DFT results

Crystal & Space group & Method & Result \\
\hline
Co$_2$(SeO$_3$)Cl$_2$ & P2$_1$/m & HSE06 & largest sphere-integrated Co moment magnitude 2.61 μ_B \\
FrEuW2O8 & C2/c & HSE06 & largest sphere-integrated Eu moment magnitude 5.91 μ_B \\